Compound	Symmetry	Case	Theory	Remark	Result
Ga2InBSb4	Pm	-	r²SCAN	-	unit cell dimension a 7.407 Å; unit cell dimension b 4.238 Å; lattice constant c 7.466 Å; density 5.677 g/cm^3; average nearest-neighbor distance 2.506 Å; lattice angle β of the conventional cell 110.2 degrees
GaCuNb4	I422	-	MACE-MPA-0 (machine-learned potential)	-	E_form -0.1 eV/atom
Pd7Co	Fm-3m	-	GGA-PBEsol	-	DOS spin polarization near EF -45.55 %; polycrystalline shear modulus in the Voigt-Reuss-Hill approximation 70.58 GPa; E_Hill 189.9 GPa; elastic tensor component C11 260.6 GPa; elastic tensor component C12 176.7 GPa; elastic tensor component C44 99.99 GPa
Na6OTe2	Fm-3m	-	DD-RSH-CAM	-	calculated Eg (direct) 1.958 eV
ordered AlP0.625Sb0.375	Pm	-	B1WC	-	calculated Eg (direct) 1.191 eV
CuNiTe	F-43m	at 5 GPa	MS2	-	N(E) within ~0.2 eV of EF 0.481 states/eV per atom; mean Fermi velocity ⟨vF⟩ 6.421 10⁵ m/s
TiMo3C2Ge2	P3m1	in the Nb3TiC2Ge2 lattice	HSE	-	calculated VBM–CBM gap 0.0 eV
Mg2Ag2Sr3P4	P-3m1	under biaxial strain of +2% in the (10-10) plane	CAM-B3LYP	-	calculated Eg (direct) 3.557 eV; elastic strain energy 6.372 meV/atom; average in-plane stress (tensile positive) 2.311 GPa
C6Br4O6Ru2	C2/m	at 1 GPa	r²SCAN+D3(BJ)	-	maximum first-shell bond length around ruthenium 1.901 Å; ΔV/V -6.406 %
CdZn5MgSe7	Cm	-	GW (G0W0@r²SCAN)	-	calculated VBM–CBM gap 2.5 eV
In5Sr	P6/mmm	-	r²SCAN	without LO-TO splitting	highest phonon wavenumber at q = 0 (without LO–TO splitting) 126 cm^-1
ordered CoPSe0.25S0.75	R3	-	PET-OMat-S+D3(BJ) (machine-learned potential)	-	bulk modulus 159 GPa
Al4Rh2Cu	Cmmm	-	PET-OMat-S (machine-learned potential)	-	min. optical phonon freq. at Γ (imag. as negative) 105.8 cm^-1
Sc4HfTiIr6	C2/m	+1% biaxial strain in the (100) plane, other dimensions held	PET-OMat-S (machine-learned potential)	-	min. optical phonon freq. at Γ (imag. as negative) 58.90 cm^-1
LuLaS2	R3m	-	r²SCAN	-	N(E) within ~0.2 eV of EF 0.269 states/eV per atom; direction-averaged Drude plasma frequency 2.329 eV; in-plane Drude plasma frequency 2.570 eV; Drude plasma energy ħω_p along the c axis 1.750 eV; mean ρ0 × λ over crystal directions 42.00 10⁻¹⁶ Ω m²; ρλ figure of merit for basal-plane transport 35.97 10⁻¹⁶ Ω m²
Ti2Hf2CN	Pm	-	WC	doubtful: it includes the strain energy of another functional's geometry	E_form -1.1 eV/atom
MoCr3Nb2	R-3m	-	GGA-PBEsol	-	calculated VBM–CBM gap 0.0 eV
Y2Se2Te	Immm	-	GGA-PBEsol	-	average volume per atom 31 Å3/atom
GaNiTi	P-62m	+1% equibiaxial strain in (10-10), other strain components zero	GGA-PBEsol	-	N(E) within ~0.2 eV of EF 0.667 states/eV per atom; elastic strain energy 3.092 meV/atom; average in-plane stress (tensile positive) 3.502 GPa
ordered ReAs1.5P2.5	P1	-	GAM	-	polycrystalline shear modulus in the Voigt-Reuss-Hill approximation 97.54 GPa; E_Hill 236.4 GPa; polycrystalline Poisson's ratio ν (Hill average) 0.212; polycrystalline longitudinal elastic wave velocity vl 6.006 km/s; transverse wave speed cT in a polycrystalline solid 3.632 km/s; Debye temperature derived from elastic moduli 465.9 K
ordered Mg0.5Zn0.5S	I-42d	at 2 GPa	r²SCAN	-	average volume per atom 21 Å3/atom
GaIrRuMg	F-43m	-	TM	-	N(E) within ~0.2 eV of EF 0.853 states/eV per atom; mean Fermi velocity ⟨vF⟩ 4.956 10⁵ m/s
RhIrSrO6	P312	-	GGA-PBEsol	-	transverse wave speed cT in a polycrystalline solid 2.388 km/s; Debye temperature derived from elastic moduli 333.9 K
ordered Mg0.5Hg0.5S	Pmc2_1	-	GGA-PBEsol	-	conduction-band effective mass 0.16 m₀